Task: estimate the HSE06 hybrid DFT result for ordered CdS0.4Se0.6(100) surface (Imm2) (thickness t = 4.2 Å).
Answer: average nearest-neighbor distance 2.513 angstrom, film thickness (nucleus to nucleus) 2.755 angstrom and smallest interatomic separation 2.462 angstrom

Q: What does r2SCAN meta-GGA give for Rh8Al(110) surface (I4/mmm) (thickness t = 5.7 Å)?
A: The average nearest-neighbor distance is 2.598 angstrom, the film thickness (nucleus to nucleus) is 3.603 angstrom and the smallest interatomic separation is 2.593 angstrom.

Task: estimate the r2SCAN meta-GGA result for MnP-type WP(010) surface (thickness t = 6.5 Å).
Answer: average nearest-neighbor distance 2.362 angstrom, film thickness (nucleus to nucleus) 5.019 angstrom and smallest interatomic separation 2.315 angstrom

Task: estimate the HSE06 hybrid DFT result for FeBi2F8(010) surface (C2/m) (thickness t = 7.3 Å).
Answer: average nearest-neighbor distance 2.116 angstrom, film thickness (nucleus to nucleus) 6.320 angstrom and smallest interatomic separation 1.973 angstrom

Task: estimate the r2SCAN meta-GGA result for Zn2SiO4(100) surface (I-42m) (thickness t = 4.7 Å).
Answer: average nearest-neighbor distance 1.688 angstrom, film thickness (nucleus to nucleus) 4.358 angstrom and smallest interatomic separation 1.597 angstrom

Task: estimate the r2SCAN meta-GGA result for ScAlGe(100) surface (C2/m) (thickness t = 16.4 Å).
Answer: average nearest-neighbor distance 2.649 angstrom, film thickness (nucleus to nucleus) 14.89 angstrom and smallest interatomic separation 2.556 angstrom

Q: What does r²SCAN+D3(BJ) give for an isolated sheet of ordered AuBr0.5I0.5 (P42cm) (1 ML)?
A: The average nearest-neighbor distance is 2.527 angstrom, the distance between the outermost atomic planes is 4.203 angstrom, the lattice constant a is 5.827 angstrom and the b-axis length is 6.087 angstrom.

Task: estimate the HSE06 hybrid DFT result for the (100) surface of Ag2Al2SSe3 (C2) (16.3 Å film).
Answer: average nearest-neighbor distance 2.368 angstrom, film thickness (nucleus to nucleus) 16.72 angstrom and smallest interatomic separation 2.238 angstrom

Q: What does DFT (PBEsol) give for CrMoCN(11-20) surface (P3m1) (thickness t = 8.3 Å)?
A: The average nearest-neighbor distance is 1.974 angstrom, the film thickness (nucleus to nucleus) is 6.867 angstrom and the smallest interatomic separation is 1.846 angstrom.

Task: estimate the r2SCAN meta-GGA result for Ti2WGe2(100) surface (P4/mbm) (thickness t = 13.2 Å).
Answer: average nearest-neighbor distance 2.560 angstrom, film thickness (nucleus to nucleus) 12.24 angstrom and smallest interatomic separation 2.485 angstrom

Q: What does r²SCAN+D3(BJ) give for an isolated sheet of ordered InTe0.5Se0.5 (P-3m1) (2-layer stack)?
A: The average nearest-neighbor distance is 2.741 angstrom, the distance between the outermost atomic planes is 14.32 angstrom and the average interlayer spacing is 9.022 angstrom.

Q: What does r2SCAN meta-GGA give for ScCr2Ga4(101) surface (I4/mmm) (thickness t = 7.8 Å) (remark: doubtful)?
A: The average nearest-neighbor distance is 2.529 angstrom, the film thickness (nucleus to nucleus) is 6.735 angstrom and the smallest interatomic separation is 2.446 angstrom.

Q: What does HSE06 hybrid DFT give for the (001) surface of ScGaO3 (C2/c) (5.3 Å film)?
A: The average nearest-neighbor distance is 1.815 angstrom, the film thickness (nucleus to nucleus) is 4.099 angstrom and the smallest interatomic separation is 1.768 angstrom.

Task: estimate the DFT (PBEsol) result for a slab model of the (010) surface of TaIr2 (thickness ~12 Å, Co replacing the outermost Ir atoms).
Answer: average nearest-neighbor distance 2.637 angstrom, distance between the outermost atomic planes 9.633 angstrom and distance from a substituted site to the nearest host atom in the film 2.571 angstrom

Q: What does r2SCAN meta-GGA give for Ir3CuAl4(110) surface (P4/mmm) (thickness t = 10.5 Å)?
A: The average nearest-neighbor distance is 2.535 angstrom, the film thickness (nucleus to nucleus) is 8.729 angstrom and the smallest interatomic separation is 2.488 angstrom.

Task: estimate the DFT (PBEsol) result for RhAs2(001) surface (P21/c) (thickness t = 8.4 Å).
Answer: average nearest-neighbor distance 2.378 angstrom, film thickness (nucleus to nucleus) 6.469 angstrom and smallest interatomic separation 2.351 angstrom

Task: estimate the HSE06 hybrid DFT result for CuBiS2(11-20) surface (R-3m) (thickness t = 6.3 Å).
Answer: average nearest-neighbor distance 2.291 angstrom, film thickness (nucleus to nucleus) 3.916 angstrom and smallest interatomic separation 2.145 angstrom

Task: estimate the r2SCAN meta-GGA result for Hf4CN3(10-10) surface (P-3m1) (thickness t = 13.6 Å).
Answer: average nearest-neighbor distance 2.228 angstrom, film thickness (nucleus to nucleus) 12.47 angstrom and smallest interatomic separation 2.162 angstrom

Q: What does DFT (PBEsol) give for the (001) surface of Mn3Si (Pmmn) (12.7 Å film) (remark: doubtful)?
A: The average nearest-neighbor distance is 2.410 angstrom, the film thickness (nucleus to nucleus) is 10.99 angstrom and the smallest interatomic separation is 2.394 angstrom.

Q: What does r2SCAN meta-GGA give for the (110) surface of WIr5Al4 (P4/mmm) (4.1 Å film)?
A: The average nearest-neighbor distance is 2.559 angstrom, the film thickness (nucleus to nucleus) is 2.264 angstrom and the smallest interatomic separation is 2.554 angstrom.

Task: estimate the r2SCAN meta-GGA result for Au2Cu8Si(100) surface (C2/m) (thickness t = 12.7 Å).
Answer: average nearest-neighbor distance 2.478 angstrom, film thickness (nucleus to nucleus) 11.88 angstrom and smallest interatomic separation 2.386 angstrom

Q: What does DFT (PBEsol) give for Hf4CoAg(101) surface (P4/mmm) (thickness t = 9.1 Å)?
A: The average nearest-neighbor distance is 2.755 angstrom, the film thickness (nucleus to nucleus) is 8.007 angstrom and the smallest interatomic separation is 2.434 angstrom.

Q: What does r2SCAN meta-GGA give for Ta4Rh(110) surface (I4/m) (thickness t = 10.1 Å)?
A: The average nearest-neighbor distance is 2.727 angstrom, the film thickness (nucleus to nucleus) is 8.657 angstrom and the smallest interatomic separation is 2.624 angstrom.

Q: What does r2SCAN meta-GGA give for Ca2Ru3O8(110) surface (C2/m) (thickness t = 5.0 Å)?
A: The average nearest-neighbor distance is 1.960 angstrom, the film thickness (nucleus to nucleus) is 3.844 angstrom and the smallest interatomic separation is 1.762 angstrom.